DFT results

| Compound | Symmetry | Case | Theory | Remark | Result |
|---|---|---|---|---|---|
| cubic O3Y2 | - | H_{i}–Al_{Y} pair, charge 0, spin 1/2, on the Y site with 6 O at a mean 2.28 Å, about C1 symmetry, nucleus: O with 4 Y at 2.24 to 2.30 Å and 1 H at 2.45 Å, 2.45 Å from the atom with the most spin | HSE06 hybrid DFT | this charge is never the stable one | net p spin on the atom (in its PAW sphere) 0.025 electrons |
| hydroxylated α-Al2O3(0001), with 15.3 bridging OH per nm² | - | F atom (in a molecule with no bond to the surface; bonded to Cl; accepting 2 H bonds from O; one of 2 alike) of intact adsorbed ClF3, coverage 0.73 per nm² | r2SCAN ΔSCF on r2SCAN+rVV10 geometries | not checked against measurements | initial-state part of the F 1s shift (relative to F bonded to Cl in gaseous ClF3, F-Cl 1.71 Å) -1.28 eV |
| α-cristobalite SiO2(101) slab bearing 4.9 single silanols (≡Si-OH) per square nanometer of surface | - | loss peak (mostly the bend of OH bonded to La and Si) in the infrared difference spectrum (after less before, reacting groups only, field normal to the surface, 20 cm-1 line width) of the step La-O-H* + Hf(NMe2)4 → La-O-Hf(NMe2)3* + HNMe2 (earlier: LaCp3 binds at O-H and loses Cp as CpH, then H2O replaces the grafted group's Cp with OH, releasing CpH (twice)), in-plane cell area of 1.6 nm² | r2SCAN+rVV10 | such values missed their lab check in r2SCAN+rVV10; other bonds also changed, which the equation doesn't show; the product may have lower forms | harmonic wavenumber 1142 cm-1 |
| N on Si's site near the interface of pseudomorphic Si0.75Ge0.25 on Si(001) | - | d = 2.4 Å into Si from interface 1, 4 bonded Si neighbours | TASK | one site in one model; the same calculation in HSE06 missed its lab check | effective correlation energy U (charge 0) 0.67 eV |
| m-O2Zr | - | F_{O}–Ca_{Zr} pair, most stable configuration of each charge state | DD-r2SCAN | not checked against measurements | lowest principal value of the elastic dipole (positive if it expands the crystal) (charge -1, Fermi level at the valence band top) 6.2 eV; middle principal value of the elastic dipole (positive if it expands the crystal) (charge -1, Fermi level at the valence band top) 7.7 eV; highest principal value of the elastic dipole (positive if it expands the crystal) (charge -1, Fermi level at the valence band top) 14.2 eV |
| wurtzite GaN | P63mc | B on Ga's site next to F on N's site, charge +1, spin 1/2, about C1 symmetry, nucleus: F with 2 Ga at 1.95 to 1.97 Å, part of the defect, 2.59 Å from the atom with the most spin | DD-PBE0 on HSE06 geometries | this charge is never the stable one | isotropic ¹⁹F hyperfine coupling a 1301 MHz; axial ¹⁹F hyperfine coupling b (A∥ = a + 2b) 95.3 MHz; net spin on the atom (in its Voronoi cell) 0.125 electrons |
| clean Si(001)-2×1 | - | reaction PH3(g) → PH2* + H* (dissociative adsorption) at neighbouring atoms of two dimers in one row (bare Ge and bare Ge), 2.36 nm² cell | transition-state theory on RPBE//r2SCAN+rVV10 | r2SCAN+rVV10 missed its lab check on barriers; a state with two lone dangling bonds may have a lower, spin-polarized form | log10 of the rate of crossing the barrier in s⁻¹ (from the gas at 1 Torr, per free site, 400 °C) 0.5; log10 of the rate of crossing the barrier in s⁻¹ (from the gas at 1 Torr, per free site, 600 °C) 0.9; log10 of the rate of crossing the barrier in s⁻¹ (from the gas at 1 Torr, per free site, 800 °C) 1.3; log10 of the rate of crossing the barrier in s⁻¹ (from the gas at 1 Torr, per free site, 1000 °C) 1.5 |
| MoSi2(0001) surface | P6_222 | C40 structure, 19.7 Å thick slab, relaxed (1×1) surface cell, cleaved at an interlayer spacing of 2.19 Å, mixed Mo–Si termination on both surfaces, topmost Si atom | r2SCAN meta-GGA | treated as a metal, though r2SCAN gives it a small gap | outward displacement from the bulk site 0.03 Å; lateral displacement from the bulk site 0.07 Å; Bader charge -0.11 e; shortest Si-Si distance 2.543 Å |